Computed values

## wurtzite GaN in P63mc, interstitial N, charge 0, spin 1/2, about Cs symmetry, nucleus: Ga with 4 N at 1.92 to 1.95 Å, 4.56 Å from the atom with the most spin, mean of 2 alike
r²SCAN on HSE06 geometries results
remark: the isotropic part lacks core polarization; in a test radical the isotropic part was over 25% off the all-electron value
⁶⁹Ga isotropic hyperfine coupling: 10.3 MHz
⁶⁹Ga anisotropic hyperfine parameter b (A∥ = a + 2b): 1.26 MHz